Computed values

Calculations on the etch step (*O)3Si(CH3) + HCl(g) → (*O)2SiCl(CH3) + *OH (HCl breaking the Si-O back bond) on amorphous SiO2 with 4.1 Si-CH3 per nm² (at the Si that starts bonded to O at 1.61, O at 1.64, O at 1.66 and C at 1.84 Å, whose 1.66 Å bond breaks, 1.45 nm² cell) with HSE06-D3(BJ)//r2SCAN+rVV10 with a CCSD(T) cluster correction (remark: not checked against measurements; one patch of a glass that a learned potential made; one site of one small amorphous model) yield an adsorption energy before reaction (negative if bound) of -0.36 eV. With RPBE//r2SCAN+rVV10, we obtain for the reaction Si3H8(g) → Si2H5* + SiH3* (dissociative adsorption) at neighbouring atoms of two dimers in one row (bare Si and bare Si) on Si(001)-(2×1) with all other surface sites capped by H (surface cell area 2.36 nm²) (remark: not checked against measurements) an adsorption energy before reaction (negative if bound) of 0.33 eV and a reaction energy (from the separated reactants to the product) of -1.96 eV.